First-principles data

| crystal | functional | remark | result |
|---|---|---|---|
| substitutional I impurity at a lattice site 1.8 Å beneath the (100) surface of Rh | BEEF-vdW on rescaled rev-vdW-DF2 geometries | the same calculation in rev-vdW-DF2 missed its lab check on pure metals; metastable, as the impurity lies over 1 eV lower away from the site | substitution energy of I for Rh (I referenced to gas-phase HI minus ½ H2, Rh to solid Rh) 1.94 eV; segregation energy relative to the equivalent site 3.7 Å below the surface (negative if this site is favored) -0.29 eV |
| P in place of one Si atom in the top plane of the Si-terminated hexagonal MoSi2(10-11) surface | rev-vdW-DF2 | this method missed its lab check on pure metals | reaction energy of P-for-Si substitution by PH3 gas, with 3/2 H2(g) and solid Si as by-products -1.00 eV; segregation energy relative to the equivalent site 4.5 Å below the surface (negative if this site is favored) -0.92 eV |